Computed values

## gas-phase proton-transfer reaction RhCl₃ + H₂O₂ → Rh(OOH)Cl₂ + HCl
PW6B95-D3(BJ)//ωB97X-D3(BJ) results
remark: the same calculation in ωB97M-V missed its lab check on transition metals' reaction enthalpies; a ground state's spin is unsure
298 K reaction enthalpy: -5.7 kJ/mol

## sulfur vacancy with an added chlorine atom near the interface of amorphous HfO₂ deposited on monolayer WS₂, within 1L WS₂, 1.5 Å away from interface no. 1
TASK results
remark: one site in one model; a metastable level in HSE06; includes a wider rearrangement of the stack; its depth differs with its charge; the same calculation in HSE06 missed its lab check
trap energy above the valence band of 1L WS₂, 0/-1 transition: 1.23 eV

## HfZrO₄ (No. 7), C_O–F_O pair, polar orthorhombic phase, Hf and Zr in alternate (001) planes, charge 0, spin 1/2, on the O site with 1 Hf and 2 Zr at a mean 2.11 Å and the O site with 2 Hf and 2 Zr at a mean 2.19 Å, about C1 symmetry, nucleus: O with 2 Hf at 2.12 to 2.23 Å and 2 Zr at 2.15 to 2.27 Å, 2.55 Å from the atom with the most spin
hybrid DFT (HSE06) results
remark: this charge is never the stable one
¹⁷O hyperfine coupling (Axx + Ayy + Azz)/3: -22.9 MHz
axial component of the ¹⁷O hyperfine tensor, (A∥ − A_iso)/2: -8.43 MHz
nuclear quadrupole coupling constant of ¹⁷O: -1.14 MHz
asymmetry parameter η: 0.84
atomic spin population (Voronoi partitioning): 0.055 electrons
PAW-sphere s spin population of the atom: 0.003 electrons

## Ta4N5 (I4/m), interstitial B, most stable site, B next to 3 N, B taken from α-rhombohedral B
RPBE on rescaled r2SCAN geometries results
remark: not checked against measurements
dissolution energy neglecting zero-point vibrations: 2.96 eV